Computed values

Calculations on a short-circuited TiN(111)/Hf₀.₅Zr₀.₅O₂(001)/TiN(111) capacitor with a polar Pca2_1 film and Ti-terminated electrodes (8 cation planes thick, ordered alloy, rock-salt TiN strained to fit the film, single domain, polarization counted from cubic fluorite, with Si in place of all the outermost cations at its top interface, polarized toward the top interface, at the interface that the polarization points away from) with r2SCAN+rVV10 (remark: not checked against measurements; an interface reacted) yield a number of contacts from film Hf to electrode Ti, normalized by interface area of 12.6 per nm², a minimum Hf(film)–Ti(electrode) interatomic distance d_min of 2.94 Å and a mean contact distance d(Hf_film–Ti_electrode) of 3.40 Å.